Calculated properties

Q: What does DFT-r2SCAN give for monoclinic Y₃Sc₂S₇ [C2/m]?
A: The Vzz(Sc) is -0.53 ×10²¹ V/m², the scandium electric field gradient (EFG) asymmetry parameter is 0.00, the size of the Sc NMR quadrupolar coupling CQ is 2.82 MHz and the frequency of the uppermost Sc NQR line is 0.604 MHz.

Task: estimate the DFT-r2SCAN result for hexagonal La₃AuSnS₇ [P6₃].
Answer: Vzz(La) 7.53 ×10²¹ V/m², lanthanum electric field gradient (EFG) asymmetry parameter 0.96, size of the La NMR quadrupolar coupling CQ 37.5 MHz, frequency of the uppermost La NQR line 7.24 MHz, Vzz(Sn) -4.51 ×10²¹ V/m² and tin electric field gradient (EFG) asymmetry parameter 0.00

Q: What does DFT-r2SCAN give for Na2Rh2SnO6 [C2/m]?
A: The Vzz(Sn) is 10.4 ×10²¹ V/m² and the tin electric field gradient (EFG) asymmetry parameter is 0.32.

Q: What does DFT-r2SCAN give for orthorhombic Li₂In [Cmcm]?
A: The Vzz(In) is 4.66 ×10²¹ V/m², the indium electric field gradient (EFG) asymmetry parameter is 0.20, the size of the In NMR quadrupolar coupling CQ is 87.0 MHz and the frequency of the uppermost In NQR line is 14.5 MHz.

Q: What does DFT-r2SCAN give for tetragonal KNaEuNbO₅ [P4/nmm]?
A: The Vzz(K) is 2.08 ×10²¹ V/m², the potassium electric field gradient (EFG) asymmetry parameter is 0.00, the size of the K NMR quadrupolar coupling CQ is 3.03 MHz, the frequency of the uppermost K NQR line is 1.51 MHz, the Vzz(Na) is 0.77 ×10²¹ V/m² and the sodium electric field gradient (EFG) asymmetry parameter is 0.00.

Q: What does r2SCAN+rVV10 give for tetragonal NaCu₂TaSe₄ [P4̄2m]?
A: The Vzz(Na) is -1.04 ×10²¹ V/m², the sodium electric field gradient (EFG) asymmetry parameter is 0.00, the size of the Na NMR quadrupolar coupling CQ is 2.63 MHz, the frequency of the uppermost Na NQR line is 1.31 MHz, the Vzz(Cu) is -1.24 ×10²¹ V/m² and the copper electric field gradient (EFG) asymmetry parameter is 0.76.

Q: What does DFT-r2SCAN give for orthorhombic Cr₂Co₃Ni₃ [Pmmm]?
A: The Vzz(Cr) is -0.27 ×10²¹ V/m², the chromium electric field gradient (EFG) asymmetry parameter is 0.31, the size of the Cr NMR quadrupolar coupling CQ is 0.971 MHz and the frequency of the uppermost Cr NQR line is 0.494 MHz.

Task: estimate the DFT-r2SCAN result for orthorhombic SrRu₂Ga₅ [Immm].
Answer: Vzz(Sr) 4.96 ×10²¹ V/m², strontium electric field gradient (EFG) asymmetry parameter 0.16, size of the Sr NMR quadrupolar coupling CQ 36.6 MHz, frequency of the uppermost Sr NQR line 6.09 MHz, Vzz(Ru) -5.16 ×10²¹ V/m² and ruthenium electric field gradient (EFG) asymmetry parameter 0.83

Task: estimate the DFT-r2SCAN result for tetragonal YFeC [P4₂/mmc].
Answer: Vzz(Y) -5.35 ×10²¹ V/m², yttrium electric field gradient (EFG) asymmetry parameter 0.00, Vzz(Fe) -15.5 ×10²¹ V/m², iron electric field gradient (EFG) asymmetry parameter 0.02, Vzz(C) -2.52 ×10²¹ V/m² and carbon electric field gradient (EFG) asymmetry parameter 0.17

Q: What does DFT-r2SCAN give for tetragonal DyCoC [P4₂/mmc]?
A: The Vzz(Co) is -12.2 ×10²¹ V/m², the cobalt electric field gradient (EFG) asymmetry parameter is 0.09, the size of the Co NMR quadrupolar coupling CQ is 124 MHz, the frequency of the uppermost Co NQR line is 26.5 MHz, the Vzz(C) is -2.65 ×10²¹ V/m² and the carbon electric field gradient (EFG) asymmetry parameter is 0.04.

Q: What does DFT-r2SCAN give for orthorhombic Li₅NBr₂ [Immm]?
A: The Vzz(N) is -0.74 ×10²¹ V/m², the nitrogen electric field gradient (EFG) asymmetry parameter is 0.28, the size of the N NMR quadrupolar coupling CQ is 0.365 MHz, the frequency of the uppermost N NQR line is 0.299 MHz, the Vzz(Br) is -2.59 ×10²¹ V/m² and the bromine electric field gradient (EFG) asymmetry parameter is 0.31.

Q: What does DFT-r2SCAN give for monoclinic Na₃NpHf₂N₆ [C2/m]?
A: The Vzz(Hf) is 19.3 ×10²¹ V/m², the hafnium electric field gradient (EFG) asymmetry parameter is 0.00, the size of the Hf NMR quadrupolar coupling CQ is 1574 MHz and the frequency of the uppermost Hf NQR line is 337 MHz.

Q: What does DFT-r2SCAN give for Cs2In2As2O7 [Imm2]?
A: The Vzz(In) is -5.17 ×10²¹ V/m², the indium electric field gradient (EFG) asymmetry parameter is 0.73, the size of the In NMR quadrupolar coupling CQ is 96.5 MHz, the frequency of the uppermost In NQR line is 15.4 MHz, the Vzz(As) is -23.3 ×10²¹ V/m² and the arsenic electric field gradient (EFG) asymmetry parameter is 0.06.

Q: What does r2SCAN+U+rVV10 give for rhombohedral KTl₂VCl₆ [R3̄]?
A: The Vzz(K) is 1.61 ×10²¹ V/m², the potassium electric field gradient (EFG) asymmetry parameter is 0.00, the size of the K NMR quadrupolar coupling CQ is 2.35 MHz, the frequency of the uppermost K NQR line is 1.18 MHz, the Vzz(Tl) is 2.60 ×10²¹ V/m² and the thallium electric field gradient (EFG) asymmetry parameter is 0.00.

Q: What does DFT-r2SCAN give for orthorhombic Y₂Co₂IrB₆ [Cmmm]?
A: The Vzz(Y) is -5.93 ×10²¹ V/m², the yttrium electric field gradient (EFG) asymmetry parameter is 0.67, the Vzz(Co) is -2.60 ×10²¹ V/m², the cobalt electric field gradient (EFG) asymmetry parameter is 0.54, the size of the Co NMR quadrupolar coupling CQ is 26.4 MHz and the frequency of the uppermost Co NQR line is 5.48 MHz.

Task: estimate the DFT-r2SCAN result for Y2ScCu4Si4 [Immm].
Answer: Vzz(Y) 3.24 ×10²¹ V/m², yttrium electric field gradient (EFG) asymmetry parameter 0.15, Vzz(Sc) 1.74 ×10²¹ V/m², scandium electric field gradient (EFG) asymmetry parameter 0.66, size of the Sc NMR quadrupolar coupling CQ 9.24 MHz and frequency of the uppermost Sc NQR line 1.89 MHz